First-principles data

Q: What does LAK give for intermetallic AgCu2AuSn2 (I4mm)?
A: The density of states within about 0.2 eV of the Fermi level is 0.298 states/eV per atom.